Calculated properties

crystal, space group, method, result
BeCdGe2As4, I-4, r²SCAN, elastic stiffness C11 107 GPa; elastic stiffness C12 48.0 GPa; elastic stiffness C13 48.8 GPa; elastic stiffness C33 108 GPa; elastic stiffness C44 53.0 GPa; elastic stiffness C66 51.8 GPa
La₂ZnSb₄, No. 115, r²SCAN+rVV10, Zn–Sb nearest-neighbor distance 2.66 Å; nearest-neighbour Sb–Sb distance 3.12 Å; La–Sb nearest-neighbor distance 3.29 Å
La₃Ru₄Ge₄, No. 217, r²SCAN, mean Bader charge on lanthanum atoms 1.45 e; mean Bader charge on ruthenium atoms -0.67 e; mean Bader charge on germanium atoms -0.42 e
CaAu₂Ge, No. 62, r²SCAN, plasma frequency 3.84 eV; root-mean-square Fermi velocity 5.14 ×10⁵ m/s; bulk resistivity × electron mean free path 18.5 ×10⁻¹⁶ Ω m²; lowest plasma frequency ωp 3.29 eV; maximum Drude plasma frequency 4.25 eV; resistivity–mean free path product along the best axis 14.3 ×10⁻¹⁶ Ω m²
La₃CuGeSe₇, No. 173, r²SCAN+rVV10, mean Bader charge on lanthanum atoms 1.85 e; mean Bader charge on copper atoms 0.29 e; mean Bader charge on germanium atoms 1.04 e; mean Bader charge on selenium atoms -0.98 e
Sc₂FeCu, No. 225, r²SCAN, mean Sc Bader volume 11.3 Å³; mean Fe Bader volume 21.9 Å³; mean Cu Bader volume 21.2 Å³
C₁₁H₈Br₂N₄, No. 9, r²SCAN+SOC, r2SCAN gap with SOC 2.02 eV
PrNdO₂Cl₂, No. 99, r²SCAN, conduction-band density-of-states effective mass 0.53 m0; NC (300 K) 9.6e+18 cm⁻³; energy of the next conduction band above the lowest one 0.43 eV; hole effective mass 2.6 m0; mh* (DOS) 14 m0; effective density of states in the valence band at 300 K 1.4e+21 cm⁻³